DFT results

* NiAs-type TiSe, +2% biaxial strain in the (11-20) plane: HSE lowest optical-branch frequency at the BZ center (negative for an imaginary mode) 168.3 cm^-1
* ordered MnSe<sub>0.125</sub>Te<sub>0.875</sub> in P3m1, trigonal, on the lattice of Zn8SeTe7: GGA-PBEsol average DOS within approximately ±0.4 eV of the Fermi level 0.884 states/eV per atom, spin polarization near the Fermi level -61.15 %, maximum atom-resolved spin moment 4.268 μ_B
* SrCuAgGeS<sub>3</sub>Se in P1, triclinic, at 2 GPa: GGA-PBEsol cell length a 5.948 angstrom, length of lattice vector b 5.970 angstrom, c 6.007 angstrom, density ρ 5.159 g/cc, mean distance to the closest neighbouring atom 2.378 angstrom, minimum first-shell distance around Cu 2.224 angstrom
* Sc<sub>2</sub>CF<sub>2</sub> in P-3m1, trigonal: rVV10 electron band mass 0.63 m_0
* Y<sub>3</sub>Au<sub>3</sub>Ag<sub>3</sub>Al<sub>2</sub>Ga in Imm2, orthorhombic, +3.6% uniaxial strain along [001]: GGA-PBEsol average DOS within approximately ±0.4 eV of the Fermi level 0.373 states/eV per atom, energy relative to the unstrained structure 3.039 meV per atom, applied uniaxial stress (σ > 0 for tension) 1.303 GPa
* Pb3SnSe3Te in R3m: r²SCAN (remark: without LO-TO splitting) highest-frequency Γ mode without LO–TO splitting 151 cm^-1
* InGaPAs in R3m, -3% biaxial strain in the (0001) plane: GGA-PBEsol (remark: without LO-TO splitting) highest-frequency Γ mode without LO–TO splitting 363 cm^-1
* scandium hafnium oxide (Sc<sub>2</sub>HfO<sub>2</sub>) in Immm, orthorhombic, on the lattice of Sc2HfN2: r²SCAN theoretical bandgap 0.00 eV
* CuZn2Ga in P63/mmc: r²SCAN+SOC average DOS within approximately ±0.2 eV of the Fermi level 0.267 states/eV per atom
* hafnium tin selenide (HfSnSe<sub>4</sub>) in Cm, monoclinic: rev-vdW-DF2 theoretical bandgap 0.44 eV
* ordered Nb<sub>0.5</sub>Ta<sub>0.5</sub>Mo<sub>2</sub> in P3m1, trigonal: r²SCAN+SOC volume per atom 16.3 Å3/atom
* In<sub>4</sub>AlP<sub>4</sub>Sb in Imm2, orthorhombic: GGA-PBEsol volume per atom 25.9 Å3/atom